DFT results

PET-OMat-S (machine-learned potential) run on LiScZrCoCu2Al3 (Pm, #6) finished: E_form = -0.35 eV atom⁻¹
HSE06 hybrid DFT run on Sc4Co2Au (R-3m, #166) (remark: doubtful: it includes the strain energy of another functional's geometry) finished: E_form = -0.26 eV atom⁻¹
r2SCAN-L run on BaPt3As (Cmcm) (remark: doubtful: it includes the strain energy of another functional's geometry) finished: E_form = -0.69 eV atom⁻¹
revTPSS run on Cr5Mn (Cmmm) (remark: doubtful: it includes the strain energy of another functional's geometry) finished: E_form = 0.04 eV atom⁻¹